{"compound": "Cu5 Fe1 Pd6", "space_group": "Cmmm", "method": "DFT (r2SCAN)", "remark": "metallic, and in good metals electrons carry most of the heat", "bulk-to-shear modulus ratio": 3.37, "compressional wave velocity [km/s]": 4.82, "transverse elastic wave velocity vt [km/s]": 2.22, "average speed of sound [km/s]": 2.51, "T_Debye [K]": 315, "minimum lattice thermal conductivity [W/(m·K)]": 0.92}